TiRhSr2O6 [Fm-3m] / r2SCAN / interband imaginary permittivity ε″ at 0.5 eV 1.0 / interband imaginary permittivity ε″ at 0.75 eV 0.21 / interband imaginary permittivity ε″ at 1 eV 0.06 / interband imaginary permittivity ε″ at 1.25 eV 0.03 / interband imaginary permittivity ε″ at 1.5 eV 0.04 / interband imaginary permittivity ε″ at 2 eV 0.57